Calculated properties

cubic PdHfSb (F-43m)
functional: DFT (PBE)
net magnetic moment: 0.0 μB/atom

orthorhombic MoN (Pnma), double counting: following, kelvin: 600
functional: PBEsol+DMFT at 600 K
magnetic ions' share of the states at the poorer edge of the gap by DMFT, taken as 0 if there is no gap or a wide band sets it: 0.0 %

BaCrF4 (C2/m)
functional: r2SCAN+U
density: 4.59 g/cm³

monoclinic VSeS (P21/m)
functional: DFT (r2SCAN)
density: 4.55 g/cm³
energy above competing phases: 40 meV/atom
cohesive energy: 4.32 eV/atom
states at Fermi level: 0.33 per eV per atom